First-principles data

When the etch step *NbOF + *F → NbOF2(g) (the Nb is an adatom, and takes F from the terrace) on Nb(110) with 7.3 F per nm² on its terrace (1.23 nm² cell) is calculated with r2SCAN+rVV10 (remark: a structure isn't fully relaxed; its electronic state is in doubt), the Bader charge of the reacting Nb atom at the transition state is 1.44 e.